Simulation summary

Task: estimate the rVV10 result for a neutral tellurium vacancy defect (v_Te) (6-fold site) in NbTe5 (niobium telluride) (space group #63) (36 atoms per supercell).
Answer: density of states within about 0.4 eV of the Fermi level 0.527 states/eV per atom

Q: What does HSE give for a neutral iodine vacancy defect (v_I) (site 2 of 3) in Na4AgI5 (sodium silver iodide) (space group #166) (30-atom supercell, elemental reference states) (remark: doubtful: it includes the strain energy of another functional's geometry)?
A: The formation energy is 3.70 eV.

Task: estimate the HSE result for a substitutional tin impurity at the bismuth site (Sn_Bi) in intermetallic Rb2KAu3Bi2 (space group #166) (1 out of 8) (remark: doubtful).
Answer: substitution energy 0.77 eV

Experimentally, Co (fcc, Fm-3m) has a work function of 5 eV.
Q: What does DFT-LDA give for a (111)-oriented surface of beta-Co (d_slab = 18.0 Å)?
A: The work function is 5.42 eV.

Task: estimate the HSE result for Ir substituting for Ta in M-type GdTaO4 (space group C2/c) (1 in 4) (remark: doubtful: it includes the strain energy of another functional's geometry).
Answer: substitution energy 9.56 eV

Task: estimate the r2SCAN+D3(BJ)-ATM result for the (11-20) surface of CsCdTlCl6 (space group P312) (6.8 Å film).
Answer: electron affinity 5.17 eV

Task: estimate the r2SCAN+SOC result for the (100) surface of YPd2Si2 (space group I4/mmm) (12.3 Å film).
Answer: density of states within about 0.2 eV of the Fermi level 0.588 states/eV per atom

Task: estimate the r²SCAN result for a (11-20)-oriented surface of HfNbWC3 (hafnium niobium tungsten carbide) (space group #156) (d_slab = 9.5 Å).
Answer: mean distance to the nearest neighbour 2.114 Å, distance between the film's outermost nuclei 7.975 Å and shortest distance between two atoms 2.012 Å

Q: What does TPSSh give for a substitutional hydrogen impurity at the oxygen site (H_O) in davemaoite (CaSiO3) (space group #221) (1 out of 24)?
A: The calculated widest gap near the Fermi level is 3.668 eV, the calculated gap between filled and empty levels is 1.012 eV, the net spin moment of the cell is 0.999 μB and the largest spin moment on one atom is 0.191 μB.

Q: What does OFR2 give for a neutral niobium self-interstitial (Nb_i) in TaNb2MoS8 (tantalum niobium molybdenum sulfide) (space group #25) (24-atom supercell, elemental reference states) (remark: doubtful: it includes the strain energy of another functional's geometry)?
A: The formation energy is -2.27 eV.

Task: estimate the r²SCAN result for the (100) surface of Al5PSb4 (space group I-4) (4.7 Å film) (remark: doubtful: it includes the strain energy of another functional's geometry).
Answer: surface energy 0.96 J/m²

Task: estimate the CAM-B3LYP result for a substitutional ruthenium impurity at the antimony site (Ru_Sb) (site 2 of 2) in GeSb2Te4 (space group #160) (1 out of 8).
Answer: calculated widest gap near the Fermi level 0.601 eV and calculated gap between filled and empty levels 0.000 eV